{"formula": "VO₂", "sg": "No. 74", "case": "spins ferromagnetic", "xc": "PBEsol", "calculated band gap [eV]": 0.0, "experimental value": "VO2 (monoclinic): band gap 0.7 eV (semiconducting phase below 67 C)"}